DFT results

Crystal & Symmetry & Functional & First-step Na extraction capacity [mAh/g] & Q_red (first step, Na uptake) [mAh/g] \\
\hline
triclinic GdNaBr3Cl & P-1, no. 2 & r²SCAN+rVV10 & 59 & 20 \\
monoclinic potassium sodium gadolinium bromide KNa2GdBr6 & P2_1, no. 4 & r²SCAN+rVV10 & 74 & 19 \\